crystal & symmetry & theory & calculated absorption threshold measured from the band-gap energy [eV] & E$_{onset}$ (direct absorption, α = 10/μm) [eV] & absorption coefficient at 589 nm from direct transitions [per μm] & ideal solar cell efficiency η (thickness L = 0.5 μm, direct absorption) [%] \\
\hline
BiMgCrO$_5$ & P2$_1$/c & r2SCAN+U shifted to the HSE06 gap & 0.01 & 1.97 & 16 & 18.7 \\
Mn$_3$Cr$_2$Sb(PO$_4$)$_6$ & P1 & r2SCAN+U shifted to the HSE06 gap & 0.00 & 1.18 & 1.7 & 29.4 \\